Computed values

W$_{3}$VO$_{8}$ [Cm] was studied in DFT-PBEsol, where its average nearest-neighbor distance around W (CN = 5) equals 1.959 angstrom. Within DFT-r2SCAN, V$_{4}$MoWO$_{16}$ [C2] is found to have an average nearest-neighbor distance around W (CN = 5) of 1.861 angstrom and an average nearest-neighbor distance around Mo (CN = 5) of 1.849 angstrom.